Computed values

formula & symmetry & case & functional & lowest optical phonon frequency at Γ (imaginary shown as negative) [cm-1] \\
\hline
MgMoF$_6$ & R-3, #148 & - & PBEsol & 13.25 \\
Mo$_2$Al & P-3m1, #164 & - & HSE03 & 196.5 \\
Au$_5$Ag & P-62m, #189 & shear strain of +0.75% between the [0001] and [11-20] directions & PBEsol & 47.76 \\
Mg$_6$ZnO$_7$ & I4/mmm, #139 & - & SevenNet-0 (machine-learned potential) & 97.29 \\